First-principles data

[ωB97X-D3(BJ)] gas-phase ligand-exchange TS for Ta(CH3O)2(CH3)3 + Al(CH3)3 → Ta(CH3O)(CH3)4 + Al(CH3O)(CH3)2, singlet path: Ta-O distance (breaking bond) = 1.88 Å, Ta-O Mayer bond order (breaking bond) = 1.04, Al-C distance (breaking bond) = 1.96 Å, Al-C Mayer bond order (breaking bond) = 1.07, Ta-C distance (forming bond) = 4.12 Å, Ta-C Mayer bond order (forming bond) = 0.00
[B3LYP-D4/C-PCM] the second intermediate in the aqueous cleavage of the Ta-O bond of TaO(OH)2-OTaO(OH)2 (a cluster model of Ta2O5) by H2PO4⁻, 3 further explicit waters, etchant at 1 mol/L, a path on which the metal first binds the new group; at this point: with the bond whole and a new group other than water on the metal: Ta-O distance (bond to the leaving group) = 2.142 Å
[B3LYP-D4/C-PCM] the fourth transition state in the aqueous cleavage of the Ta-O bond of TaO(OH)2-OTaO(OH)2 (a cluster model of Ta2O5) by HF2⁻, 3 further explicit waters, etchant at 1 mol/L, a path on which the metal first binds the new group; at this point: 2 H transfers: Ta-O distance (bond to the leaving group) = 2.004 Å, magnitude of the imaginary frequency = 644 cm-1
[B3LYP-D4/C-PCM] first intermediate of Ta–O bond scission in TaO(OH)2-OTaO(OH)2 (Ta2O5 cluster model) by H3PO4 in water, 4 further explicit waters, etchant at 1 mol/L, a path on which the metal first binds the new group; at this point: with the bond whole and a new group other than water on the metal: Ta-O distance (bond to the leaving group) = 1.868 Å
[ωB97X-D3(BJ)] the gas-phase protolysis TaF5 + CH3C(O)OH → Ta(CH3C(O)O)F4 + HF: Ta-O distance (new bond in the first product) = 2.14 Å, Ta-O Mayer bond order (new bond in the first product) = 1.19, Hirshfeld charge on the Ta in the first product = 0.93 e, H-F distance (new bond in the second product) = 0.93 Å, H-F Mayer bond order (new bond in the second product) = 0.97